DFT results

ZnPd₂Cu in Fm-3m, cubic by MACE-MPA-0 (machine-learned potential) => lowest optical phonon at the zone centre (negative if imaginary) 138.0 cm⁻¹
Ru₄RhAl₅ in P4/m, tetragonal by PBEsol => bulk modulus 219 GPa
YSc₄GaN₆ in P-3m1, trigonal by vdW-DF-C09 (remark: doubtful: it includes the strain energy of another functional's geometry) => formation energy -2.02 eV per atom
SrAuAs in P-6m2, hexagonal by PBEsol => density of states within about 0.2 eV of the Fermi level 0.252 states/eV per atom, mean Fermi velocity 3.886 10⁵ m/s
K₂LaYO₄ in P2/m, monoclinic by r²SCAN+D3(BJ) => lowest optical phonon at the zone centre (negative if imaginary) 87.21 cm⁻¹, mean electronic relative permittivity 3.425, long-wavelength refractive index (mean over directions) 1.851
Ca3BN3 in P4/mmm by AFQMC => cohesive energy 4.898 eV/atom
CoSn in Cmcm, orthorhombic by r2SCAN => density of states within about 0.4 eV of the Fermi level 1.012 states/eV per atom, highest zone-centre vibration of the computed cell 246.0 cm⁻¹
Be₂SSe in P-4m2, tetragonal, at p = 8 GPa by r2SCAN => lowest optical phonon at the zone centre (negative if imaginary) 189.2 cm⁻¹, mean lattice thermal conductivity at 300 K 115.3 W/(m K), lattice thermal conductivity across the c axis at 300 K 127.9 W/(m K), lattice thermal conductivity along the c axis at 300 K 90.22 W/(m K), mean lattice thermal conductivity at 300 K with a single isotope of each element 166.5 W/(m K)
ZrNb₂N in P4/nmm, tetragonal by MS-B86bl => volume 15.3 Å³ per atom
LiRuBi2O6 in R3 by PBEsol (remark: not the ground state) => density of states within about 0.2 eV of the Fermi level 0.353 states/eV per atom, spin polarisation near the Fermi level 13.69 %, shear modulus (Hill average) 37.18 GPa, Young's modulus (Hill average) 95.57 GPa, elastic constant C11 158.9 GPa, elastic constant C12 85.07 GPa
ScNiAs in F-43m, cubic, biaxially strained by -1.5% in the (001) plane by LDA => energy relative to the unstrained cell 6.133 meV/atom, mean in-plane stress, positive in tension -4.199 GPa
Sc₃NiCu₂ in Cmmm, orthorhombic, biaxially strained by -1.5% in the (001) plane by r2SCAN (remark: without LO-TO splitting) => highest zone-center phonon frequency 250 cm⁻¹
La2Ni2GeAs in P-6m2 by r2SCAN => formation energy -0.97 eV per atom
ZnHfN2 in I-42d by AM05 => mean electron effective mass 0.60 electron masses
Hf₃ZrSi₂ in Fmm2, orthorhombic by r2SCAN => calculated band gap 0.00 eV
HfPt₂Cu in I4/mmm, tetragonal by SevenNet-0 (machine-learned potential) => shear modulus (Hill average) 40.18 GPa, Young's modulus (Hill average) 113.5 GPa, elastic constant C11 245.5 GPa, elastic constant C12 212.7 GPa, elastic constant C13 180.2 GPa, elastic constant C33 305.1 GPa
Mg₅Hg₃S₈ in P3m1, trigonal by r2SCAN => mean electron effective mass 0.20 electron masses
Ga₂Al₂P₃As in R3m, rhombohedral by r2SCAN => lowest optical phonon at the zone centre (negative if imaginary) 66.72 cm⁻¹, mean lattice thermal conductivity at 300 K 41.80 W/(m K), lattice thermal conductivity across the c axis at 300 K 46.91 W/(m K), lattice thermal conductivity along the c axis at 300 K 31.58 W/(m K), mean lattice thermal conductivity at 300 K with a single isotope of each element 42.87 W/(m K)
Al3BN2P2 in P-4m2 by HSEsol => calculated band gap 1.02 eV
CsYIn₂I₆ in R3, rhombohedral by r2SCAN => density 4.048 g/cm³, mean distance to the nearest neighbour 3.198 Å, lattice constant a 8.636 Å, lattice constant c 23.11 Å, mean distance from In to its 6 nearest neighbours 3.472 Å
BaLaPd2P2 in P-3m1, at 3 GPa by r²SCAN+SOC => density of states within about 0.2 eV of the Fermi level 0.246 states/eV per atom
Hf₁₀PbSi in C2/m, monoclinic by LDA (remark: doubtful: it includes the strain energy of another functional's geometry) => formation energy -0.10 eV per atom
SnSi3 in Pmn21 by GFN1-xTB (tight binding) => volume 24.1 Å³ per atom
SnGe₂C in R3m, rhombohedral, at p = 2 GPa by PBEsol => calculated band gap 0.00 eV